## Mg6TiO8 (Fm-3m)
Boltzmann equation in the hybrid HSE06 results
ratio of coherences' conductivity κ_C to total lattice thermal conductivity at 300 K (Boltzmann equation, HSE06): 6.68 %
max/min LTC anisotropy at 300 K (DFT-HSE06 + BTE): 1.00
smallest eigenvalue of κ_lat (HSE06, phonon BTE, T = 300 K): 11.57 W/m·K
mean frequency-normalised phonon linewidth at 300 K from HSE06 Boltzmann transport: 1.60 %
directionally averaged HSE06 κ_L at 300 K: 11.6 W/m·K

## Cs2Hf(O2)F4 (No. 5)
r2SCAN+rVV10 results
shear modulus μ: 9 GPa
Young modulus: 25 GPa

## Rb4Re2O9 (No. 5), NM calculation
r2SCAN0 results
calculated band gap: 5.11 eV

## Cs5SiBiAs2(100) slab (No. 62)
r²SCAN results
VBM depth below vacuum: 1.75 eV

## TiNb3Te3I5(001) slab (No. 8)
r2SCAN+rVV10 results
remark: may be polar
surface energy σ: 0.47 J m-2

## AcPSe3 (P21/m)
r2SCANh results
calculated smallest direct gap: 2.01 eV
calculated band gap in the presence of spin-orbit coupling: 1.98 eV
density ρ: 6.21 g/cm^3
energy relative to the most stable decomposition products: -10 meV atom⁻¹

## Cs2PtSe16 (No. 117), temperature: 300
r2SCAN+rVV10 results
lattice thermal conductivity along the most conductive direction at 300 K (BTE, r2SCAN): 0.33 W/m·K
r2SCAN-BTE orientationally averaged lattice thermal conductivity at 300 K in the isotopically pure limit: 0.30 W/m·K
4ph scattering rate Γ_4ph normalised by the total rate for heat-carrying modes at 300 K (BTE with r2SCAN force constants): 14.7 %
κ-weighted median phonon MFP (r2SCAN, BTE, 300 K): 9.7 nm
a-axis lattice thermal conductivity at 300 K (r2SCAN, phonon BTE): 0.33 W/m·K
κ_lat,b (300 K, BTE, r2SCAN): 0.33 W/m·K

## BaPd3Sb4 (Cmcm), (131) surface
r²SCAN results
surface energy σ: 0.48 J m-2

## Ba2La2Sc2HfRu2As2O8 (No. 139)
isotropic Eliashberg theory in r2SCAN results
T_c (isotropic Migdal–Eliashberg): 3.2 K

## ZnSnGe4As2 (No. 115)
r2SCAN+rVV10 results
calculated band gap: 0.00 eV

## Pr8Ni4O17 (No. 5)
r2SCAN+U results
bulk modulus B: 161 GPa

## BiScTe2 (No. 166)
r²SCAN results
net magnetization: 0.00 Bohr magnetons per atom